With PBEsol on HSE06 geometries, we obtain for a Zn<sub>In</sub>-Si<sub>In</sub> pair in bixbyite indium sesquioxide (Ia-3) (charge +1, spin 1/2, on the In site with 6 O at a mean 2.19 Å and the In site with 6 O at a mean 2.19 Å, about C1 symmetry) (remark: a lower, rearranged state exists) a total spin population on the In atoms of -0.01 electrons, a total spin population on the O atoms of 1.01 electrons, a total spin population on the Si atoms of -0.01 electrons and a total spin population on the Zn atoms of 0.00 electrons.